Simulation summary

## orthorhombic Ba2BiAs2 (Immm)
r2SCAN+rVV10 results
bare plasma frequency ωpl: 3.92 eV
RMS Fermi velocity: 7.32 ×10⁵ m/s
resistivity–mean free path product (ρλ): 25.4 ×10⁻¹⁶ Ω m²
smallest principal plasma frequency: 0.99 eV
highest plasma frequency ωp in any direction: 5.94 eV
resistivity × MFP along the best axis: 11.8 ×10⁻¹⁶ Ω m²

## Y2NiAu3Al4 (P-4m2)
r²SCAN results
bare plasma frequency ωpl: 5.03 eV
RMS Fermi velocity: 6.12 ×10⁵ m/s
resistivity–mean free path product (ρλ): 12.3 ×10⁻¹⁶ Ω m²
smallest principal plasma frequency: 4.07 eV
highest plasma frequency ωp in any direction: 5.45 eV
resistivity × MFP along the best axis: 10.3 ×10⁻¹⁶ Ω m²

## orthorhombic CeRhAl (Pnma)
r²SCAN results
bare plasma frequency ωpl: 1.88 eV
RMS Fermi velocity: 1.54 ×10⁵ m/s
resistivity–mean free path product (ρλ): 25.3 ×10⁻¹⁶ Ω m²
smallest principal plasma frequency: 1.38 eV
highest plasma frequency ωp in any direction: 2.52 eV
resistivity × MFP along the best axis: 15.1 ×10⁻¹⁶ Ω m²

## orthorhombic La4SbP2O (Cmcm)
r2SCAN+rVV10 results
bare plasma frequency ωpl: 2.07 eV
RMS Fermi velocity: 3.26 ×10⁵ m/s
resistivity–mean free path product (ρλ): 39.6 ×10⁻¹⁶ Ω m²
smallest principal plasma frequency: 0.90 eV
highest plasma frequency ωp in any direction: 2.70 eV
resistivity × MFP along the best axis: 24.1 ×10⁻¹⁶ Ω m²